First-principles data

LaTaO4(101) surface (I41/a), 4.9 Å film
functional: r2SCAN meta-GGA
CBM depth below vacuum: 2.22 eV

PtPd4Ni4 (I4/mmm), (110) surface, 11.3 Å film
functional: HSE06 hybrid DFT
remark: doubtful: the cells may be in different spin or electronic states, so their differences needn't come from the stated change
electronic density of states near the Fermi level (within about 0.2 eV): 0.285 states/eV per atom
electron spin polarization in an energy window around E_F: -31.86 %
highest spin moment of any atom: 1.455 Bohr magnetons